Calculated properties

BeHg3Te4 in I-42m by rMS-RPBEl -> cell volume per atom 31.8 Å³/atom
Au3Mn2 in #69 by HSE06 -> density of electronic states g(E) within roughly 0.4 eV on either side of the Fermi level 0.270 states/eV per atom, maximum site-projected spin moment 4.447 μB
NaBaHgBi in F-43m, (110) surface, 14.1 Å film by PBEsol+D3(BJ) -> computed Eg (direct) 0.488 eV
V7Pd in I4/mmm, Pt substituting for Pd, 1 in 4 by SG4 -> density of electronic states g(E) within roughly 0.4 eV on either side of the Fermi level 1.040 states/eV per atom
c-N4Zr3 by HSE06 -> computed largest spacing between adjacent energy levels near the Fermi level 1.583 eV, computed energy gap between occupied and unoccupied states 1.583 eV; vs expt.: band gap 1.6 eV (cubic (c-N4Zr3))
Ta3W2Mo4 in P-3m1 by HSE06 -> density of electronic states g(E) within roughly 0.4 eV on either side of the Fermi level 0.409 states/eV per atom
GeI2 in #186, 2D sheet, 2 layers thick by rev-vdW-DF2 -> effective mass of electrons 0.24 mₑ
NbSbTa2 in #131, neutral vacancy on the antimony sublattice, 32-atom simulation cell, with respect to the elemental phases by rev-vdW-DF2 (remark: doubtful: it includes the strain energy of another functional's geometry) -> defect formation enthalpy ΔHf 4.61 eV
Al4O12TiZr2 in #148 by SevenNet-l3i5 (machine-learned potential) -> GH 104.7 GPa, Hill Young's modulus EH 269.2 GPa, second-order elastic constant C11 364.8 GPa, second-order elastic constant C12 161.7 GPa, second-order elastic constant C13 130.5 GPa, second-order elastic constant C33 313.4 GPa
Ba2Ni2Rh(11-20) slab in #166, film 6.3 angstroms in thickness by HSE06 (remark: doubtful: it includes the strain energy of another functional's geometry) -> surface formation energy 0.77 J m-2
Pb2SeSn2Te3 in #12 by PET-OMat-S (machine-learned potential) -> E_f -0.38 eV per atom
BSc6Se5 in #12, phosphorus-for-selenium substitution (site 3 of 3), 1 of 15 replaced by PET-OMat-S (machine-learned potential) -> substitution energy E_sub 0.38 eV